Computed values

With DFT (PBEsol), we obtain for KCuH2(110) surface in C2/m, #12 (thickness t = 12.5 Å) a distance between the film's outermost nuclei of 12.18 Å and a shortest distance between two atoms of 1.535 Å.
With hybrid DFT (HSE06), we obtain for HNiOCl(11-20) surface in P63mc, #186 (thickness t = 5.0 Å) a distance between the film's outermost nuclei of 3.860 Å and a shortest distance between two atoms of 0.961 Å.
Calculations on the (11-20) surface of BaAlSnH in P3m1 (11.4 Å film) with hybrid DFT (HSE06) yield a distance between the film's outermost nuclei of 11.43 Å and a shortest distance between two atoms of 1.651 Å.
Calculations on the (110) surface of YbAu2 in I4/mmm (5.2 Å film) with DFT (r2SCAN) yield a distance between the film's outermost nuclei of 2.814 Å.
Calculations on MgH2OCl2(001) surface in Pnma, #62 (thickness t = 16.9 Å) with hybrid DFT (HSE06) yield a distance between the film's outermost nuclei of 15.64 Å and a shortest distance between two atoms of 0.963 Å.
With hybrid DFT (HSE06), we obtain for the (110) surface of Cs2ThH2S4 in P-1 (6.5 Å film) a distance between the film's outermost nuclei of 7.114 Å and a shortest distance between two atoms of 1.346 Å.
Calculations on the (11-20) surface of Mg7Pd2Ag in P3m1 (6.9 Å film) with DFT (r2SCAN) (remark: doubtful: the cell's symmetry or starting geometry may have kept it from a lower structure) yield a distance between the film's outermost nuclei of 5.278 Å.
With DFT (r2SCAN), we obtain for the (100) surface of Tl2HSBr in P21/m (12.0 Å film) a distance between the film's outermost nuclei of 10.96 Å and a shortest distance between two atoms of 1.347 Å.